Calculated properties

PBEsol run on Hg2SiGeN4 in P3m1, #156, superlattice, 2/2 stacking (remark: doubtful) finished: mean distance from Ge to its nearest neighbour = 1.751 Å